Simulation summary

Si dangling bond backed by two C and one N near the nitrided SiO2/4H-SiC(11-20) interface, 0.6 Å into the 4H-SiC from interface 1, total charge 0, reaction: Si• + HF → Si-F + H; HSE06 (remark: one path at one site in one model; not checked against measurements); EIS − E(DB⁰) − E(HF, gas): 0.11 eV; apparent reaction barrier measured from the isolated neutral dangling bond and gaseous HF: 0.95 eV; reaction energy at infinite separation of reactants and products: -0.63 eV
Si2N2O on (001)-oriented Si, Si dangling bond (backed by three Si, a centre of the Pb family) near the interface, 0.8 Å into the Si from interface 1, total charge 0, reaction: Si• + HF → Si-F + H; r²SCAN+rVV10 (remark: one path at one site in one model; the released atom ends up bonded, not free; an end point may not be fully relaxed; the path dips below its start; not checked against measurements); EIS − E(DB⁰) − E(HF, gas): 0.05 eV
unsaturated bond on a Si atom bonded to three other Si atoms, close to the interface of Al2O3 on Si(001), 0.9 Å into the Si from interface 1, the upper (001) face of Si against Al2O3, total charge 0, reaction: Si• + HF → Si-F + H; HISS (remark: one path at one site in one model; the start was held apart, and is no minimum; the released atom ends up bonded, not free; the path dips below its start; not checked against measurements); EIS − E(DB⁰) − E(HF, gas): -0.21 eV
a Si dangling bond (backed by two Si and one O) near the interface of HfO2/SiO2 on Si(001), 0.6 Å into the Si from interface 1, the upper (001) face of Si against SiO2, total charge 0, reaction: Si• + HF → Si-F + H; RPBE (remark: one path at one site in one model; the released atom ends up bonded, not free; not checked against measurements); EIS − E(DB⁰) − E(HF, gas): -0.61 eV; apparent reaction barrier measured from the isolated neutral dangling bond and gaseous HF: 1.11 eV; EFS − E(DB⁰) − E(HF, gas): -0.32 eV; reaction energy at infinite separation of reactants and products: 0.29 eV